DFT results

DFT-HSE06 gives H interstitial near the interface between HfO2 and In-terminated InAs(001) (1.8 Å into the InAs from interface 1, the upper cation-terminated (001) face of InAs against HfO2, bonded to 1 O at charge +1, bonded to 1 In at charge -1) (remark: one site in one model; one charge is only metastable; its depth differs with its charge; this method missed its lab check; includes rebonding) a vertical trap level above EV of InAs, charge state 0 → +1 of 0.57 eV, a reorganization energy in the final charge state, q = 0 → +1 of 1.77 eV and a ΔQ between the relaxed geometries of charge states +1 and 0 of 15.0 amu^½ Å.